Computed values

α-Al2O3, copper at an interstitial site, charge +1, atom: Cu with 6 O at 2.06 Å and 2 Al at 2.18 to 2.19 Å, part of the defect by r²SCAN ΔSCF (remark: such values missed their lab check, which had only other elements) -> Cu 2p binding energy minus that of copper substituting for aluminum in charge state -2 2.78 eV, initial-state contribution to the Cu 2p core-level shift relative to substitutional Cu on the Al site in charge state -2 2.64 eV, final-state screening term in ΔE_B(Cu 2p) relative to Cu_Al(q = -2) 0.14 eV
Cu2O (Pn-3m), Na on Cu's site, charge 0, atom: Cu with 2 O at 1.83 to 1.84 Å, 3.1 Å from the defect by PBEsol ΔSCF on r²SCAN geometries (remark: such values missed their lab check, which had only other elements) -> E_B(Cu 2p) − E_B(Cu 2p, perfect crystal) 0.15 eV
diamond cubic Si, complex of copper at an interstitial site and a substitutional aluminum dopant, charge 0, atom: Cu with 1 Al at 2.37 Å and 9 Si at 2.48 to 2.85 Å, part of the defect by PBEsol ΔSCF on r²SCAN geometries (remark: such values missed their lab check, which had only other elements; one k-point can split like atoms by about 0.3 eV) -> Cu 2p binding energy minus that of interstitial copper in charge state +1 -0.52 eV
zinc blende GaAs (#216), copper at an interstitial site, charge +1, atom: Cu with 4 As at 2.50 to 2.51 Å and 6 Ga at 2.87 to 2.89 Å, part of the defect by HSE06 ΔSCF on r²SCAN geometries (remark: such values missed their lab check, which had only other elements; one k-point can split like atoms by about 0.3 eV) -> Cu 2p binding energy minus that of copper substituting for gallium in charge state -2 1.82 eV